Simulation summary

crystal	symmetry	functional	index of refraction at 589 nm for light polarized 32° from the c-axis	refractive index at 589 nm for light polarized at 49° to a	RI at 589 nm (along b)
KInP2O7	P21/c	r2SCAN shifted to the HSE06 gap	1.58	1.59	1.59